DFT results

At the r2SCAN meta-GGA level, Ca3MgHg4 [Im-3m] shows a net magnetization of 0.0 μ_B/atom.

At the r2SCAN meta-GGA level, Be7Al2S10 [C2, No. 5] shows a net magnetization of 0.0 μ_B/atom.

At the DFT (PBE) level, ScMgIn4 [P4/mmm, No. 123] shows a net magnetization of 0.0 μ_B/atom.

At the DFT (PBE) level, LaRh2Ga [Cmcm, No. 63] shows a net magnetization of 0.0 μ_B/atom.

At the DFT (PBE) level, Mg3CAs [Pm-3m] shows a net magnetization of 0.0 μ_B/atom.

At the r2SCAN meta-GGA level, Ba6Rh2As [P-31m, No. 162] shows a net magnetization of 0.1 μ_B/atom.

At the r2SCAN meta-GGA level, LiTaTeO6 [R3, No. 146] shows a net magnetization of 0.0 μ_B/atom.

At the r²SCAN+rVV10 level, Ga4SnTeSe3 [Pnma, No. 62] shows a net magnetization of 0.0 μ_B/atom.

At the r2SCAN meta-GGA level, SrMoO2N [Pmma, No. 51] shows a net magnetization of 0.0 μ_B/atom.

At the r²SCAN+rVV10 level, NaZnScSe3 [Pnma, No. 62] shows a net magnetization of 0.0 μ_B/atom.

According to r²SCAN+rVV10, KMnP [P4/nmm, No. 129] has a net magnetization of 0.0 μ_B/atom.

According to r2SCAN meta-GGA, Li10Zr6S17 [C2/m] has a net magnetization of 0.0 μ_B/atom.

At the r²SCAN+rVV10 level, HgCd2Br6 [P-31m, No. 162] shows a net magnetization of 0.0 μ_B/atom.

According to r2SCAN meta-GGA, Ti4C3O [Pm-3m] has a net magnetization of 0.0 μ_B/atom.

According to r²SCAN+rVV10, HfTaB4 [P6/mmm, No. 191] has a net magnetization of 0.0 μ_B/atom.

At the r2SCAN meta-GGA level, Y2PdAg2 [I4/mmm, No. 139] shows a net magnetization of 0.0 μ_B/atom.

At the r²SCAN+rVV10 level, CsVOF4 [P21/c, No. 14] shows a net magnetization of 0.0 μ_B/atom.

At the r2SCAN meta-GGA level, ScCoC [P42/mmc, No. 131] shows a net magnetization of 0.0 μ_B/atom.

According to r²SCAN+rVV10, BaGa2Te4 [C222, No. 21] has a net magnetization of 0.0 μ_B/atom.

At the r²SCAN+rVV10 level, CsRb2Au3As2 [R-3m, No. 166] shows a net magnetization of 0.0 μ_B/atom.

At the r2SCAN meta-GGA level, GaSi2P [Pmn21, No. 31] shows a net magnetization of 0.0 μ_B/atom.

At the rev-vdW-DF2 level, CaBeBr4 [Cmcm, No. 63] shows a net magnetization of 0.0 μ_B/atom.

At the r2SCAN meta-GGA level, BiHfOF5 [P21/m, No. 11] shows a net magnetization of 0.0 μ_B/atom.

According to r²SCAN+rVV10, In5Sb [P-42m] has a net magnetization of 0.0 μ_B/atom.